Within r2SCAN meta-GGA, Cs4Rb6K4Si4Te3F24 (R-3m) is found to have a heat of formation of -3.0 eV atom⁻¹.
NaLiO (Pnma) was studied in r2SCAN meta-GGA, where its heat of formation equals -1.6 eV atom⁻¹.